First-principles data

1. an isolated pair of neutral Ne and Ga atoms, lowest electronic state found, spin-unrestricted: scalar-relativistic r2SCAN net number of unpaired spins at a separation of 0.15 Å 1, net number of unpaired spins at a separation of 0.2 Å 1, net number of unpaired spins at a separation of 0.25 Å 3, net number of unpaired spins at a separation of 0.3 Å 1, net number of unpaired spins at a separation of 0.35 Å 1, net number of unpaired spins at a separation of 0.4 Å 1
2. Si (Fd-3m) with Bi on 1.56% of the Si sites (7.7×10²⁰ cm⁻³), periodic array of neutral dopants, at the undoped r2SCAN lattice, no spin-orbit coupling: r2SCAN (remark: the same calculation in HSE06 missed its lab check) Drude effective mass of the dopant-free host with as many conduction electrons, modelled with rigid bands 0.362 m_e, bare plasma energy for the same number of electrons in the rigid bands of the undoped host 1.72 eV